Simulation summary

(010)-oriented RbTlAu2I4 surface in No. 23, 12.8 Å slab
functional: r2SCAN
surface energy per unit area: 0.1 J m-2

W4Mo3 in C2/m, (001) surface, 15.6 Å film
functional: HSE06
remark: doubtful: it includes the strain energy of another functional's geometry
surface energy per unit area: 4.2 J m-2

AuAl in Pnma, (010) surface, 3.5 Å film
functional: PBEsol
surface energy per unit area: 1.2 J m-2

(100)-oriented CuZn2Al surface in No. 139, 7.5 Å slab
functional: HSE06
remark: doubtful: it includes the strain energy of another functional's geometry
surface energy per unit area: 1.1 J m-2

(100)-oriented KIO2F2 surface in No. 29, 4.1 Å slab
functional: PBEsol
surface energy per unit area: 0.2 J m-2

(010)-oriented Nb3Mo2Ru surface in No. 65, 20.2 Å slab
functional: PBEsol
surface energy per unit area: 2.8 J m-2

(100)-oriented Sb5Se5S2 surface in No. 12, 6.6 Å slab
functional: HSEsol
remark: doubtful: it includes the strain energy of another functional's geometry
surface energy per unit area: 0.3 J m-2

(11-20)-oriented Ru2Co surface in No. 187, 5.3 Å slab
functional: PET-OMat-S (machine-learned potential)
surface energy per unit area: 2.9 J m-2

(010)-oriented ordered InP0.4Sb0.6 surface in No. 71, 8.7 Å slab
functional: HSE06
remark: doubtful: it includes the strain energy of another functional's geometry
surface energy per unit area: 0.4 J m-2

(110)-oriented Sc4PdGa3 surface in No. 123, 9.4 Å slab
functional: r2SCAN
surface energy per unit area: 1.3 J m-2

(101)-oriented Pt2Ni3Al5 surface in No. 123, 8.7 Å slab
functional: r²SCAN+rVV10
surface energy per unit area: 2.4 J m-2

(111)-oriented ordered Ba0.5Sr0.5 surface in No. 227, 11.0 Å slab
functional: PBEsol
surface energy per unit area: 0.5 J m-2